DFT results

Calculations on osmium diffusing interstitially in hexagonal vanadium nitride (P-6m2, no. 187) with optB86b-vdW on r2SCAN geometries (remark: not checked against measurements) yield an in-plane migration barrier, (001) plane of 1.42 eV, a migration energy for three-dimensional diffusion of 1.50 eV, a solution energy at the highest saddle point, relative to bulk Os of 14.23 eV, an energy of the true interstitial relative to the lowest-energy configuration, in which it occupies a host site of 1.14 eV and an activation energy for migration as a true interstitial, with no stop on a host atom's site of 0.67 eV.